Simulation summary

With DFT-HSE06, we obtain for the (010) facet of KCl2 (C2/m, #12) (film thickness 8.6 Å) an E_surf of 0.26 J/m^2.
Calculations on ZrMnZn2Cu2 (Imm2, #44) with PET-OMat-S (machine-learned potential) yield a polycrystalline transverse sound velocity of 2.698 km s⁻¹ and a Debye temperature (elastic) of 366.6 K.